DFT results

| Formula | Space group | Theory | Theoretical lowest direct bandgap [eV] | Theoretical E_g^SOC [eV] |
|---|---|---|---|---|
| CsCuZnS2 | Cmme | HSE06 | 3.26 | 3.18 |
| C9H21ClF3N3Si | R3c | HSE06 | 6.68 | 6.65 |